{"compound": "gallium mononitride", "space_group": "P6_3mc", "system": "Ga recoil, wurtzite-type, 192-atom supercell at 0 K, one trajectory with recoil energy 27.1 eV, recoil atom 4-fold coordinated by N, moving toward one bonding partner ~3° off their bond axis, 3° from head-on with a bonding partner, polar angle 108° from c, N atom 1.9 Å along the launch line and 0.1 Å off it", "method": "DFT (r2SCAN)", "remark": "not checked against measurements", "highest potential energy of any trajectory frame, referenced to the ideal crystal [eV]": 22.94}